Simulation summary

Q: What does SCAN+rVV10 give for Mg2IrO4 [#10] (remark: doubtful: it includes the strain energy of another functional's geometry)?
A: The E_f is -1.90 eV atom⁻¹.

Task: estimate the DFT (r2SCAN) result for Ca2SiS4 [#11].
Answer: E_f -1.73 eV atom⁻¹

Q: What does PET-OMat-S (machine-learned potential) give for PuGa [#123] (remark: not the ground state)?
A: The E_f is -0.41 eV atom⁻¹.

Q: What does vdW-DF2 give for Pt5Cu [Amm2] (remark: doubtful: it includes the strain energy of another functional's geometry)?
A: The E_f is 0.14 eV atom⁻¹.

Task: estimate the DFT-PBEsol result for Ba2Ag2ZnO2Te2 [#139].
Answer: E_f -1.34 eV atom⁻¹

Q: What does DFT-PBEsol give for CaRu2BGe2 [#123]?
A: The E_f is -0.47 eV atom⁻¹.

Q: What does PET-OMat-S (machine-learned potential) give for Co4CP [#70]?
A: The E_f is -0.14 eV atom⁻¹.

Task: estimate the PET-OMat-S (machine-learned potential) result for Sn5Si4C3 [Pm].
Answer: E_f 0.48 eV atom⁻¹

Task: estimate the vdW-DF-cx result for OsNi6Cu [#123] (remark: doubtful: it includes the strain energy of another functional's geometry).
Answer: E_f 0.06 eV atom⁻¹

Q: What does DFT-PBEsol give for ZnMn2CrO6 [R3]?
A: The E_f is -1.76 eV atom⁻¹.

Task: estimate the hybrid DFT (HSE06) result for Li2HgSiS3Se [Cm] (remark: doubtful: it includes the strain energy of another functional's geometry).
Answer: E_f -0.92 eV atom⁻¹

Task: estimate the DFT-PBEsol result for BaTl4Sb2 [#12].
Answer: E_f -0.24 eV atom⁻¹

Q: What does PET-OMAD-S (machine-learned potential) give for TaZrInAl [#99]?
A: The E_f is -0.21 eV atom⁻¹.

Task: estimate the MACE-MPA-0 (machine-learned potential) result for In6N3P2As [#25].
Answer: E_f 0.26 eV atom⁻¹

Q: What does DFT (r2SCAN) give for Al8As3Sb5 [#160] (R3m order with 12% unlike pairs)?
A: The E_f is -0.36 eV atom⁻¹.

Q: What does DFT-PBEsol give for CoV2Si2 [#127]?
A: The E_f is -0.52 eV atom⁻¹.